Simulation summary

Within LDA, CuAgZnGeSe4 [C2] (remark: doubtful: it includes the strain energy of another functional's geometry) is found to have an enthalpy of mixing ΔH_mix from the I-42m end members Ag2ZnGeSe4 and Cu2ZnGeSe4 of 2.924 meV/atom.
CuAg3Zn2Ge2Se8 [C2] was studied in optPBE-vdW (remark: doubtful: it includes the strain energy of another functional's geometry), where its enthalpy of mixing ΔH_mix from the I-42m end members Ag2ZnGeSe4 and Cu2ZnGeSe4 equals 6.749 meV/atom.